First-principles data

1. centrosymmetric orthorhombic (Pbcn) HfO2 with In dopants on 12.5% of the metal sites and dopant-compensating vacancies on 3.12% of the O sites, no applied stress, one SQS realization with cell contents Hf28In4O62: r2SCAN+rVV10 (remark: not checked against measurements) short lattice constant of the pseudocubic cell 4.934 Å, second-longest pseudocubic lattice parameter 5.215 Å, longest pseudocubic lattice constant 5.678 Å